Simulation summary

triclinic C<sub>6</sub>H<sub>12</sub>N<sub>4</sub>O<sub>8</sub>Ge in #2
functional: TPSSh
calculated band gap: 4.16 eV

Ru3Ga in Pm-3m
functional: SevenNet-0 (machine-learned potential)
bulk modulus: 254 GPa

trigonal Cu<sub>2</sub>ThP<sub>2</sub> in #164
functional: DFT (r2SCAN)
remark: doubtful: the result may have an error that comes from the set-up or the analysis
elastic constant C11: 192.4 GPa
elastic constant C12: 42.26 GPa
elastic constant C13: 62.37 GPa

triclinic C<sub>6</sub>H<sub>16</sub>O<sub>4</sub>P<sub>2</sub> in #2, at 2 gigapascals
functional: HSE06+D3
longest distance from C to its first shell of neighbours: 1.095 Å
change in volume: -9.594 %

tetragonal PbGaAlZnLa in #99, constrained to the LaZnAlGaGe lattice
functional: DFT (PBEsol)
density of states within about 0.4 eV of the Fermi level: 0.436 states/eV per atom

MnFeCo3Ni3 in Cccm
functional: DFT (PBEsol)
formation energy: -0.01 eV/atom

Ni (nickel)
functional: r2SCAN+rVV10
density of states within about 0.2 eV of the Fermi level: 1.304 states/eV per atom
mean Fermi velocity: 3.384 10⁵ m/s
spin polarisation near the Fermi level: -78.06 %
shear modulus (Hill average): 109.0 GPa
Young's modulus (Hill average): 281.3 GPa
elastic constant C11: 315.2 GPa
experimental value: shear modulus = 77 GPa, Young's modulus = 207 GPa (bulk), C11 = 247 GPa (fcc)

tetragonal CSe<sub>2</sub> (carbon diselenide) in #136, at 1 gigapascals
functional: HSE06+D3
remark: doubtful
hole mass (harmonic mean over directions): 0.727 m_e

LiZrPdAl in P4/nmm
functional: r2SCAN+rVV10
density of states within about 0.4 eV of the Fermi level: 0.350 states/eV per atom

Lu3BiO6 in R-3
functional: DFT (r2SCAN)
density: 9.263 g/cm³
mean distance to the nearest neighbour: 2.213 Å
lattice constant a: 9.534 Å
lattice constant c: 11.34 Å
mean distance from the Bi site to its 6 nearest neighbours: 2.341 Å

tetragonal AlCoNbLi in #129
functional: DFT (r2SCAN)
remark: doubtful: a missing or small moment may come from starting with too little spin, or none
energy relative to the F-43m order: 253.2 meV/atom

orthorhombic ordered Sn<sub>0.5</sub>Si<sub>0.5</sub>O<sub>2</sub> in #65
functional: SevenNet-l3i5 (machine-learned potential)
formation energy: -2.00 eV/atom